First-principles data

[r2SCAN meta-GGA] amorphous phase of In-Ga-Zn-O with 3:2:1 cation stoichiometry, In atom (with a share of the trapped electrons; neighbours O at 2.04, 2.08, 2.18 and 2.24 Å; H at 2.27 Å; nearest metal In at 2.97 Å; 2.27 Å from the defect) at an O vacancy holding one H (charge -1; as H on metal; the missing O was bonded to 1 In, 2 Ga and 1 Zn; nearest metals Ga at 1.8 Å, Ga at 2.2 Å, In at 2.5 Å, Ga at 3.0 Å and Zn at 3.2 Å) (remark: such values missed their lab check, which had only other elements; a learned potential made the glass; it may ionize in a larger cell; metals trap two of the electrons, and in HSE06 such forms are almost never as stable as charge +1; includes a lasting rearrangement of the glass; the sign means little, as η is near 1): ¹¹⁵In nuclear quadrupole coupling constant (C_Q) = -337 MHz, η (EFG) = 0.86
[r2SCAN meta-GGA] antipolar orthorhombic (Pbca) HfO₂ doped with 6.25 cat.% Gd, charge-compensated by oxygen vacancies on 1.56% of the O sites, epitaxially strained to the (111) plane of the polar phase at +1% biaxial strain, in its own lowest-energy orientation, single Hf₃₀Gd₂O₆₃ SQS (remark: not checked against measurements; 4f levels left out): calculated Eg (counting any defect levels) = 4.6 eV
[r2SCAN meta-GGA] bulk GaSb (F-43m) in which 1.56% of the antimony sites are occupied by germanium (impurity density 2.7×10²⁰ cm⁻³), neutral dopants in a periodic supercell, undoped r2SCAN+rVV10 lattice parameters (remark: not checked against measurements): calculated bandgap variation arising from impurity-induced lattice strain alone = 0.028 eV
[ωB97M-V/SMD//B3LYP-D4] water-induced Si–O bond rupture in a low-κ organosilicate modeled as a Si(CH₃)F₂-OSiH₃ cluster in aqueous solution, neat H₂O, associative path, 3 added explicit H₂O (remark: this method missed its lab check): reactant complex (RC) electronic energy relative to infinitely separated reactants = -21.3 kJ/mol, ΔE_elec of TS1 (Si-O formation) vs. separated reactants = -7.6 kJ/mol, electronic energy of the intermediate adduct with respect to the isolated reactants = -12.1 kJ/mol, ΔEel(TS2, Si–O cleavage + 3 H transfers) vs. separated reactants = 28.3 kJ/mol, electronic energy of the post-reactive complex measured from the reactants at infinite separation = -16.9 kJ/mol